Simulation summary

Compound	Space group	Functional	Surface energy [J/m²]
cubic TaBaO₃(111) slab	Pm3̄m, cubic	r²SCAN	1.47